{"formula": "monoclinic ScNbO4(110) covered by t-HfO2(100), fit 2", "xc": "r2SCAN+rVV10", "ideal work of separation (W_sep) [J/m2]": 3.28, "minimum distance across the interface d_min [Å]": 1.98, "dipole-induced potential shift at the interface [eV]": -0.709}
{"formula": "cubic LaP(100) covered by face-centered cubic Au(100)", "xc": "r2SCAN+rVV10", "minimum distance across the interface d_min [Å]": 2.41, "dipole-induced potential shift at the interface [eV]": 1.52}
{"formula": "orthorhombic SrCO3(001) covered by orthorhombic CaAg(010)", "xc": "r2SCAN+rVV10", "minimum distance across the interface d_min [Å]": 2.32, "dipole-induced potential shift at the interface [eV]": 2.66}
{"formula": "Fm-3m TiN(100) on P4mm BaTiO3(100)", "xc": "r2SCAN+rVV10 with HSE06 band edges", "remark": "this method failed a lab check: a barrier's change between two metals on one substrate", "Ec − EF at the interface [eV]": 0.0505, "EF − Ev at the interface [eV]": 3.23}
{"formula": "GaS/ZnPS3 vdW heterojunction", "xc": "r2SCAN+rVV10 with HSE06 band edges", "conduction-band offset (GaS minus ZnPS3) [eV]": -0.207}
{"formula": "Zr on SiGe(001)", "xc": "r2SCAN with HSE06 band edges", "Ec − EF at the interface [eV]": 0.309, "EF − Ev at the interface [eV]": 0.725}
{"formula": "rock-salt lanthanum monotelluride", "experimental value": "density = 6.68 g/cm³ (cubic, theoretical density)", "xc": "r2SCAN meta-GGA", "mass per unit volume [g/cc]": 6.46, "decomposition energy (negative if stable) [meV per atom]": -105, "cohesion energy [eV atom⁻¹]": 4.94, "DOS at EF [per eV per atom]": 0.71}
{"formula": "cubic AcH2(111) covered by body-centered cubic Li(111)", "xc": "r2SCAN+rVV10", "ideal work of separation (W_sep) [J/m2]": 0.948, "minimum distance across the interface d_min [Å]": 1.86, "contact potential difference Φ(Li) − Φ(AcH2) [eV]": 0.571}
{"formula": "Cu3Au-type NbIr3(111)/trigonal AlPO4(0001) stack", "xc": "r2SCAN+rVV10 with HSE06 band edges", "remark": "this method failed a lab check: a barrier's change between two metals on one substrate", "Ec − EF at the interface [eV]": 2.82, "EF − Ev at the interface [eV]": 5.02}
{"formula": "chromium trioxide", "sg": "Ama2", "experimental value": "density = 2.81 g/cm³ (orthorhombic), cohesive energy = 1733.6 kJ/mol (standard enthalpy of atomisation at 298 K)", "xc": "r2SCAN+rVV10", "mass per unit volume [g/cc]": 3.02, "decomposition energy (negative if stable) [meV per atom]": 43, "cohesion energy [eV atom⁻¹]": 4.73}
{"formula": "tetragonal InGaP2(112) [zincblende (110)] covered by rhombohedral AgScO2(0001)", "xc": "r2SCAN+rVV10", "ideal work of separation (W_sep) [J/m2]": 1.49, "minimum distance across the interface d_min [Å]": 2.17, "dipole-induced potential shift at the interface [eV]": -1.46}
{"formula": "InOCl/InSe vdW heterojunction", "xc": "r2SCAN+rVV10", "binding energy per unit area [meV/Å^2]": 9.21, "interface spacing [Å]": 3.38, "interface dipole (ID) [eV]": -0.0172}
{"formula": "TiO2(112) [I4_1/amd] covered by monoclinic La2Si2O7(011)", "xc": "r2SCAN+rVV10", "ideal work of separation (W_sep) [J/m2]": 0.705, "minimum distance across the interface d_min [Å]": 2.08, "dipole-induced potential shift at the interface [eV]": -1.95}
{"formula": "cubic PbS(100)/tetragonal InGaAs2(100) [zincblende (110)] heterojunction, fit 4", "xc": "r2SCAN+rVV10 with HSE06 band edges", "valence-band offset (PbS minus InGaAs2) [eV]": -0.194, "conduction-band offset (PbS minus InGaAs2) [eV]": -0.310}
{"formula": "1L MoSi2N4 in contact with Rh(100)", "xc": "r2SCAN+rVV10", "unrelaxed interfacial cleavage energy [J/m2]": 0.597, "interfacial separation d_int [Å]": 2.75, "WF of the contact [eV]": 5.20, "E_vac(with sheet) − E_vac(without sheet) [eV]": -1.27}
{"formula": "cubic HfO2(110) covered by tetragonal TiAl3(112)", "xc": "r2SCAN+rVV10", "minimum distance across the interface d_min [Å]": 1.96, "dipole-induced potential shift at the interface [eV]": 2.01}